Within r2SCAN meta-GGA, a free-standing [100] NW (diameter 0.57 nm) of Ag (Fm-3m, #225) (6 atoms per unit cell) (remark: this method missed its lab check on elements' work functions; may not be converged in k-points) is found to have a work function of 3.99 eV.